DFT results

Compound & Case & Theory & E$_{vac}$ − E$_{VBM}$ [eV] \\
\hline
B1 cadmium oxide(001) slab & film thickness 9.4 Å & r2SCAN & 5.0 \\